Bis(cyclopentadienyl)dimethylhafnium adsorbed on a full inhibitor layer of acetylacetone (enol) (bound by Hacac → C5H7O2* + ½ H2; 2.5 per nm²), less one molecule per cell, on bare Ru(0001) (1.57 nm² cell, gas at 10 Pa) was studied in transition-state theory on optB88-vdW//r2SCAN+rVV10 (remark: not checked against measurements; with estimated vibrations), where its log₁₀ of the equilibrium fractional surface coverage of the undissociated molecule at 250 °C, reactions excluded equals -3.5.
Mo(CO)6 adsorbed on a full inhibitor layer of diethyl sulfide (bound by Et2S → C2H5S* + C2H5*; 2.2 per nm²) on TiN(100) (clean surface) (1.78 nm² cell) was studied in rev-vdW-DF2//r2SCAN+rVV10 (remark: not checked against measurements), where its adsorption energy of the intact molecule, negative when bound equals -0.84 eV.